Calculated properties

rutile titanium dioxide by r2SCAN with independent particles and G0W0's gap -> ion-clamped dielectric constant within the independent-particle approximation (IPA) 5.99 [experimental value: electronic permittivity = 7.37 (rutile, weighted mean over directions)]